{"formula": "BaBiO(BO3)", "sg": "Pnma, No. 62", "case": "(100) face", "xc": "r²SCAN", "surface energy σ [J m-2]": 0.42}